{"compound": "CeMgF₆", "space_group": "Fm3̄m", "method": "r²SCAN", "calculated min. direct gap [eV]": 3.28}
{"compound": "K₂FeO₄", "space_group": "P3̄m1", "method": "r²SCAN", "maximum magnetic moment on an individual atom [μ_B]": 1.27, "μ_0M_s [T]": 0.00, "magnetic energy difference ΔE = E_other − EFM (lowest-energy other order) [meV per magnetic atom]": -2}
{"compound": "YFeCo₂", "space_group": "R3̄m", "method": "r²SCAN", "maximum magnetic moment on an individual atom [μ_B]": 2.84, "μ_0M_s [T]": 0.95, "absolute DOS spin polarization at EF [%]": 57, "magnetic energy difference ΔE = E_other − EFM (lowest-energy other order) [meV per magnetic atom]": 80}
{"compound": "Nd₅Tl₄", "space_group": "P6₃/mcm", "method": "PBE", "heat of formation [eV per atom]": -0.36}
{"compound": "LaTiTaO₆", "space_group": "P3̄1c", "method": "HSE06", "calculated min. direct gap [eV]": 5.29}
{"compound": "TaCo₃Si₂", "space_group": "P6/mmm", "method": "PBE", "cell volume per atom [Å3/atom]": 12.3}
{"compound": "ZnMnO2", "space_group": "I-42d", "method": "LDA", "heat of formation [eV per atom]": -1.47}
{"compound": "chalcopyrite InAlAs₂", "method": "r²SCAN", "cell volume per atom [Å3/atom]": 25.4}
{"compound": "SrLaMnO₄", "space_group": "I4mm", "method": "r2SCAN+U+rVV10", "cell volume per atom [Å3/atom]": 13.4}
{"compound": "LiAgCl₂", "space_group": "P6₃mc", "method": "r2SCAN+rVV10", "theoretical density [g/cm^3]": 4.11, "energy of cohesion [eV per atom]": 3.22}
{"compound": "Cs₂ThBr₆", "space_group": "Fm3̄m", "method": "HSEsol", "net spin moment [μ_B/atom]": 0.00}
{"compound": "TlMoF₆", "space_group": "C2/m", "method": "r²SCAN", "cell volume per atom [Å3/atom]": 16.6}
{"compound": "Ba₃Mo₄O₁₃", "space_group": "I4/mmm", "method": "r²SCAN", "theoretical density [g/cm^3]": 6.21, "energy above the convex hull of competing phases [meV per atom]": 131, "energy of cohesion [eV per atom]": 5.79, "total DOS at the Fermi energy [per eV per atom]": 0.18}
{"compound": "NaFeF₃", "space_group": "R3̄", "method": "PBE", "calculated electronic band gap [eV]": 0.44}
{"compound": "LiNbSe₂", "space_group": "P6₃/mmc", "method": "HSE06+D3", "calculated electronic band gap [eV]": 1.01}
{"compound": "FeOCl-type ZrNI", "method": "r²SCAN", "theoretical density [g/cm^3]": 5.09, "energy above the convex hull of competing phases [meV per atom]": -140, "energy of cohesion [eV per atom]": 5.56, "measured": "density = 5.31 g/cm³ (FeOCl type, X-ray density, X-ray powder diffraction)"}